With r2SCAN meta-GGA, we obtain for B4NbZr (#191) a plasma energy ħω_p of 6.99 eV, a root-mean-square Fermi velocity of 8.98 ×10⁵ m/s, a ρ0 × λ of 9.25 ×10⁻¹⁶ Ω m², a lowest plasma frequency ωp of 6.57 eV, a maximum plasma frequency of 7.19 eV and a ρλ product along the best axis of 8.70 ×10⁻¹⁶ Ω m².
With r2SCAN meta-GGA, we obtain for BaGa3Sr (#63) a plasma energy ħω_p of 2.17 eV, a root-mean-square Fermi velocity of 2.68 ×10⁵ m/s, a ρ0 × λ of 31.1 ×10⁻¹⁶ Ω m², a lowest plasma frequency ωp of 0.83 eV, a maximum plasma frequency of 3.03 eV and a ρλ product along the best axis of 17.2 ×10⁻¹⁶ Ω m².
With r2SCAN meta-GGA, we obtain for Al6AuGe4La2 (#166) a plasma energy ħω_p of 3.53 eV, a root-mean-square Fermi velocity of 6.31 ×10⁵ m/s, a ρ0 × λ of 25.9 ×10⁻¹⁶ Ω m², a lowest plasma frequency ωp of 1.46 eV, a maximum plasma frequency of 4.20 eV and a ρλ product along the best axis of 18.4 ×10⁻¹⁶ Ω m².
With r2SCAN meta-GGA, we obtain for GaHf3Sb2Ti3 (#189) a plasma energy ħω_p of 1.71 eV, a root-mean-square Fermi velocity of 2.82 ×10⁵ m/s, a ρ0 × λ of 51.3 ×10⁻¹⁶ Ω m², a lowest plasma frequency ωp of 1.25 eV, a maximum plasma frequency of 2.37 eV and a ρλ product along the best axis of 27.8 ×10⁻¹⁶ Ω m².